Calculated properties

orthorhombic Mg4 N4 Si1 [Cmcm]; DFT (r2SCAN); computed band gap E_g 2.70 eV
VMn2C [Pnma]; DFT (r2SCAN); net magnetization 0.00 μ_B/atom